Computed values

Calculations on gaseous SiCl3(iPr-amd)⁺ (doublet, cation of: trichloro(N,N'-diisopropylacetamidinato)silane) with ωB97X-D3(BJ) yield a net Hirshfeld charge on the Si atom of 0.39 e, a least positive Hirshfeld charge at a single Cl center of -0.09 e, a Hirshfeld charge of the most positive chlorine atom of -0.06 e, a Hirshfeld charge on the N,N'-diisopropylacetamidinato ligand of 0.82 e, a Hirshfeld spin population ρ_spin(Si) of 0.02 and a lowest spin population on an individual chlorine atom from Hirshfeld analysis of 0.00.